Simulation summary

formula  space group  system  method  theoretical band gap [eV]
BeFeSi  I4mm, no. 107  same cell size and shape as BeOsSi  r2SCAN0  2.15